With optB88-vdW, we obtain for NbMoS4 (Cm, #8) a volume of 18.7 Å³ per atom.